Calculated properties

CrN (space group I4/mmm) by GGA-PBEsol -> a 2.884 Å, c lattice constant 4.059 Å
Ti2HfCN2 (space group P-3m1), neutral V_Hf, 24 atoms per supercell by DFT-LDA -> N(E) within ~0.4 eV of E_F 0.215 states/eV per atom
Ge3Si3N8 (space group Pm), Al substituting for Ge (site 3 of 3), 1 in 6 by r2SCAN meta-GGA (remark: doubtful: it includes the strain energy of another functional's geometry) -> substitutional energy -1.30 eV
Mg3CdZn2O6 (space group Cm), neutral Mg-on-Zn antisite (site 2 of 2), 36-atom cell by GGA-PBE -> average outward displacement of the defect's nearest neighbors -0.021 Å, maximum change in position of a host atom 0.031 Å
rock-salt RbI (space group Fm-3m), neutral Rb vacancy, 32-atom cell, I-rich by MACE-MPA-0 (machine-learned potential) -> E_f -0.86 eV
Hf4PtS8Se2 (space group Cm), nanosheet, thickness 1 layer by GGA-PBE (remark: doubtful: it includes the strain energy of another functional's geometry) -> formation energy from the elements -1.32 eV/atom
K2OsBr6 (space group Fm-3m), neutral V_K, 36 atoms per supercell by GGA-PBE -> N(E) within ~0.4 eV of E_F 0.404 states/eV per atom, spin polarization around the Fermi energy -68.73 %, total spin moment m_s of the cell 9 μ_B, largest local magnetic moment (spin contribution) 1.530 μ_B
GaAl2As3(1 0 0) surface (space group I-4m2), 10.0 Å thick by r2SCAN meta-GGA -> EA 4.42 eV